First-principles data

Q: What does DFT (PBE) give for a sheet of Ga6Te2Se3S?
A: The E_mix (reference: Ga3TeSe2 and Ga3TeS2 sheets of the same type) is 0.784 meV atom⁻¹.